First-principles data

When Cs3Sr2NpSe6 (C2/m) is calculated with r2SCAN+rVV10, the electron band mass is 3.90 m₀.